First-principles data

* amorphous-phase InGaZnO$_4$, nearest metal to an H on metal at an O vacancy holding one H (charge -1; with two electrons trapped on metals): HSE06 ΔSCF on r2SCAN geometries (remark: not checked against measurements; a learned potential made the glass; without the cell's charged background, about 0.2 eV higher per unit of positive charge; most sites may ionize in a larger cell; some sites include a lasting rearrangement of the glass; most sites are probably less stable than at charge +1) Ga 2p XPS binding-energy shift from the element's average in the defect-free film (mean over 18 Ga-occupied sites) -0.19 eV, lowest Ga 2p chemical shift from the mean gallium binding energy in the defect-free film (18 sites where the atom is gallium) -0.52 eV, highest Ga 2p core-level shift among 18 Ga sites, relative to the mean Ga 2p binding energy of the defect-free film 0.20 eV, mean core-level binding-energy shift ΔE$_B$ of Ga 2p (11 sites bonded to 3 O and 1 H, zero at the Ga average of the defect-free film) -0.11 eV, mean core-level binding-energy shift ΔE$_B$ of Ga 2p (6 sites bonded to 4 O and 1 H, zero at the Ga average of the defect-free film) -0.30 eV, In 3d XPS binding-energy shift from the element's average in the defect-free film (mean over 13 In-occupied sites) -0.21 eV